compound	space group	case	theory	remark	result
ferroelectric lithium metatantalate	-	P interstitial defect (P_i)	r2SCAN with HSE06 band edges	a lower state may be missing; the host's gap is unsure	transition level above valence band (+3/-1) 4.21 eV; transition level below conduction band (+3/-1) 1.23 eV; transition level above valence band (-1/-3) 4.60 eV; transition level below conduction band (-1/-3) 0.84 eV
wurtzite AlN doped with Ca on 6.25% of cation sites and charge-compensated by vacancies on 2.08% of the N sites	-	σ = 0, monodomain, single SQS configuration, Al45Ca3N47	DFT (LDA)	the same calculation in r2SCAN+rVV10 missed its lab check	piezoelectric constant d33 10.3 pm/V; piezoelectric constant d31 -3.1 pm/V; piezoelectric constant d15 -3.8 pm/V; piezoelectric constant d33,f of a clamped film (along c) 8.11 pm/V
TaN (tantalum(III) nitride)	P-6m2	free-standing 0.72 nm thick (0001) film, thickness 5 atomic layers, two Ta-terminated surfaces, plus an ordered top-side Cl adlayer, areal density 6.7 at./nm², T = 300 K, I ∥ [11-20]	PBEsol on rescaled r2SCAN geometries	not checked against measurements; a slightly lower magnetic state may exist; the adsorbed atoms are so close that they probably repel and overlap	ballistic conductance per width (Fermi level shifted by -0.2 eV) 6.56 G₀/nm; ballistic conductance per width (Fermi level shifted by -0.1 eV) 5.68 G₀/nm; ballistic conductance per width (Fermi level shifted by +0.1 eV) 3.51 G₀/nm; ballistic conductance per width (Fermi level shifted by +0.2 eV) 2.78 G₀/nm
C (carbon)	Fd-3m	substitutional Ru dopant (Ru_C), charge state q = 0	r2SCAN + T-matrix	not checked against measurements	resonant phonon-scattering frequency 6.4 THz
clean Si(001)-(2×1) with one subsurface As atom just below the reaction site	-	reaction SiH2Cl2(g) → SiHCl2* + H* (dissociative adsorption) at the two atoms of one dimer (bare Si and bare Si), 2.36 nm² surface cell	r2SCAN+rVV10	this method missed its lab check on barriers	activation barrier (from the adsorbed state) 0.24 eV; transition-state energy (relative to the separated reactants) -0.10 eV; reverse barrier 2.06 eV; overall barrier (largest rise from any state to a later one) 0.24 eV
third transition state in the aqueous cleavage of the Si-Ge bond of Si(OH)3-GeH3 (a cluster model of SiGe) by F⁻	-	3 further explicit waters, etchant at 1 mol/L, associative path; at this point: H transfer	B3LYP-D4/C-PCM	-	Si-Ge distance (bond to the leaving group) 4.102 Å; magnitude of the imaginary frequency 1344 cm-1
monoclinic HfO2	P21/c	Te on O's site, on the O site with 4 Hf neighbours at a mean 2.20 Å, net spin 1 μB at charge +3 and 0 μB at charge +2, in a metastable form at charge +2	DD-r2SCAN	it has rearranged away from the named sites; one charge is never the lowest (negative U); such values missed their lab check	relaxation energy (charge +3, from the geometry of charge +2) 1.21 eV; Huang Rhys factor (charge +3, from the geometry of charge +2) 38; effective phonon energy (charge +3, along the +3/+2 configuration coordinate) 27 meV; relaxation energy (charge +2, from the geometry of charge +3) 1.40 eV; Huang Rhys factor (charge +2, from the geometry of charge +3) 45; effective phonon energy (charge +2, along the +3/+2 configuration coordinate) 27 meV
Sc-doped rocksalt GaN with 58.3% of the cation sites substituted	-	stress-free, Sc28Ga20N48 SQS supercell, one configuration	r2SCAN+rVV10	-	lattice constant a 4.386 Å
regular Al-O bond near the interface of Al2O3 on As-terminated In0.5Ga0.5As(001)	-	1.0 Å into the amorphous Al2O3 from interface 1, the upper As-terminated (001) face of In0.5Ga0.5As against Al2O3, total charge 0, reaction: Al-O + H2O → Al-OH + H-O	r2SCAN + transition-state theory with a kT/h prefactor	one path at one site in one model; the bonds that change differ from those named; the reactants have a lower arrangement; not checked against measurements	log10 of the zero-point-corrected forward rate per second (at 125 °C) 1.8; log10 of the zero-point-corrected forward rate per second (at 400 °C) 6.6
WSi2 (tungsten silicide)	I4/mmm	Mg on W's site at the stacking fault on (110), R = 1/4[1-11]	DFT (r2SCAN)	not checked against measurements	segregation energy (on the site nearest the fault plane, negative if bound) 0.060 eV; segregation energy (on the lowest site near the fault, negative if bound) -0.230 eV
NH2O⁻ attack on a Si(OSiH3)3-OH cluster representing SiO2 with Si–O bond rupture in aqueous medium	-	explicit solvation by 3 further H2O, 1 mol dm⁻³ etchant, by an associative mechanism	ωB97M-V/SMD//B3LYP-D4	this method missed its lab check	electronic energy of the reactant complex relative to the separated reactants -96.0 kJ/mol; electronic energy of the first transition state relative to the separated reactants (Si-O forms) -40.7 kJ/mol; electronic energy of the first intermediate relative to the separated reactants (adduct) -96.3 kJ/mol; electronic energy of the second transition state relative to the separated reactants (Si-O forms) -54.5 kJ/mol; electronic energy of the second intermediate relative to the separated reactants (adduct) -74.2 kJ/mol; electronic energy of the third transition state relative to the separated reactants (Si-O breaks and H transfer) -53.0 kJ/mol
gallium-doped wurtzite Al0.75Sc0.25N (8.33% of cation sites)	-	-3% biaxially strained (0001) film, disorder represented by a single Al32Sc12Ga4N48 SQS, concerted polarization flip through the flat-layered hexagonal structure	DFT-PBEsol	-	spontaneous polarization (half the charge switched along c) 134.5 μC/cm²